Calculated properties

| Crystal | Space group | Case | measured | Functional | Remark | Formation energy from the elements [eV atom⁻¹] |
|---|---|---|---|---|---|---|
| PtPdSi2 | Pmc21 | - | - | SevenNet-0 (machine-learned potential) | - | -0.6 |
| GaAlO3 | R-3 | - | - | RPBE | doubtful: it includes the strain energy of another functional's geometry | -2.2 |
| monoclinic GeSiN2O | #8 | - | - | LDA | doubtful: it includes the strain energy of another functional's geometry | -1.3 |
| rhombohedral In2Sc2YN5 | #160 | - | - | WC | doubtful: it includes the strain energy of another functional's geometry | -1.1 |
| ZrSi2O6 | C222 | - | - | MACE-MPA-0 (machine-learned potential) | - | -3.0 |
| orthorhombic InAsSb2Se2Te4 | #44 | - | - | PET-OMAD-S (machine-learned potential) | - | 0.0 |
| NaAgSc2Te2Se2 | P4/mmm | - | - | PBE | - | -1.0 |
| monoclinic BiSbTe3 | #10 | 2D form, thickness 1 layer | - | PBE+D3 | doubtful: it includes the strain energy of another functional's geometry | -0.1 |
| ScAlO3 | R3c | - | - | PBEsol | - | -3.3 |
| γ-CuBr | - | - | formation enthalpy -104.6 kJ/mol (298 K) | RPBE | doubtful: it includes the strain energy of another functional's geometry | -0.2 |
| trigonal AlIn2As2Sb | #156 | - | - | MS2 | doubtful: it includes the strain energy of another functional's geometry | -0.2 |
| NaCl-type ScS | - | - | formation enthalpy -413 kJ/mol (NaCl type, 298 K) | PBE | doubtful: it includes the strain energy of another functional's geometry | -1.9 |